Within rev-vdW-DF2, the reaction CH3CH2OH* + Cl* → CH3CH2O* + HCl* on Ru(0001) precovered with 5.9 Cl per nm² (simulation cell of 1.02 nm² in the surface plane) (remark: not checked against measurements) is found to have a ΔE of reaction with adsorbates at infinite separation of 1.01 eV.
Within r2SCAN+rVV10, the reaction Si-O + HCl → Si-Cl + H-O of one molecule with one Si-O bond in Hf2Si2O5N2 glass (average of 3 typical bonds) (remark: this method missed its lab check on reaction energies; a learned potential made the glass; the search is unsure in glasses with a metal; many such bonds gave no path; at some sites the attacked bond doesn't fully break) is found to have a reaction energy relative to the gas-phase molecule and the pristine glass (negative = exothermic) of 2.08 eV.
The reaction Se-Se + H2O → Se-OH + H-Se of one molecule with one Se-Se bond in amorphous As2Se3 (at one 2.36 Å bond picked for a low transition state, with the attacked Se bonded to 1 Se and 1 As, and the leaving Se to 1 Se and 1 As at an angle of 99° to the bond) was studied in r2SCAN+rVV10 (remark: this method missed its lab check on reaction energies; a learned potential made the glass), where its reaction energy relative to the gas-phase molecule and the pristine glass (negative = exothermic) equals 1.02 eV.
Within rev-vdW-DF2, the reaction Zr(CH3CH(CH2)CH3)I3* → Zr(CH3C(CH2)CH3)I3* + H* on Al-terminated D023-ZrAl3(110) (remark: this method puts whole depositions too far uphill) is found to have a ΔE of reaction with adsorbates at infinite separation of 0.02 eV.